Computed values

A 2D form of Al$_{2}$Ga$_{4}$Se$_{3}$S$_{3}$ was studied in DFT-LDA (remark: doubtful: it includes the strain energy of another functional's geometry), where its energy of mixing from Ga2SeS and Al2SeS as such sheets equals -0.153 meV/atom.